Simulation summary

CsHg2InSe4 (space group I222) by GGA-PBEsol -> length of lattice vector a 6.840 Å, length of lattice vector b 8.374 Å, unit cell dimension c 9.201 Å
AlTaZrC (space group P63mc), substitutional O impurity at the C site (OC), 12.5% O doping by r²SCAN -> length of lattice vector a 3.165 Å, unit cell dimension c 14.31 Å, mean distance between the dopant and its 6 nearest neighbours 2.266 Å, relative change in volume per atom -0.729 %